HISS run on a Si dangling bond (backed by three O) with added H near the interface of SiO2 on Si0.5Ge0.5(001) strained to Si, 3.2 Å into the amorphous SiO2 from interface 2 (remark: one site in one model; shallow levels aren't counted; a lower structure may be missing) finished: stable charge across the gap of Si0.5Ge0.5 = 0.00 e